Simulation summary

O adsorbed on clean Al(111), coverage 3.6 nm⁻², reaction H2O(g) → O(surface) + H2(g), in-plane supercell area: 0.83 nm2 / r2SCAN+rVV10 (remark: this method missed its lab check) / mean reaction energy (from zero up to this coverage): -2.31 eV
initially bare a-HfO2 with 2.5 HF adsorbed per nm², reaction HF(g) → HF(surface, split or whole), in-plane supercell area: 1.20 nm2 / HSE06//r2SCAN+rVV10 (remark: not checked against measurements; a rebuilt layer, which a real surface needn't reach; one patch of a glass that a learned potential made) / mean reaction energy (from zero up to this coverage): -1.97 eV / mean reaction energy (from 0.8 per nm² up to this coverage): -1.64 eV